Simulation summary

## saddle point for H diffusing into stepped Rh(211), Γ_H = 15.5 nm⁻² (11 atoms per cell), only the most weakly bound adatom displaced, between the most stable site 0–2.15 Å deep and the most stable site 2.15–4.3 Å deep
rev-vdW-DF2 results
maximal host-lattice displacement u_max produced jointly by all H atoms in the cell: 0.15 Å
substrate distortion energy E_dist per cell from all hydrogen atoms combined: 0.57 eV

## Co/Si-terminated CoSi(100) with N at the transition state for inward diffusion, Γ_N = 5.1 nm⁻² (4 atoms per cell), only the most weakly bound adatom displaced, between the most stable site 0–2.15 Å deep and the most stable site 2.15–4.3 Å deep
rev-vdW-DF2 results
remark: the saddle leads to a state with another adatom moved
maximal host-lattice displacement u_max produced jointly by all N atoms in the cell: 1.12 Å
substrate distortion energy E_dist per cell from all nitrogen atoms combined: 2.98 eV

## subsurface interstitial O under the Si/Ti-terminated C54-TiSi2(131) surface, axes chosen so that a < b < c, 1.4 oxygen atoms per square nanometre, most stable site 2.15 to 4.3 Å down
rev-vdW-DF2 results
largest shift in a host atom's position: 0.92 Å
host-lattice strain energy: 1.27 eV

## subsurface interstitial O under the Ni-terminated δ-Ni2Si(100) surface, axes b < a < c, 1.9 O atoms/nm², most stable site 2.15 to 4.3 Å deep
rev-vdW-DF2 results
largest shift in a host atom's position: 0.41 Å
host-lattice strain energy: 1.36 eV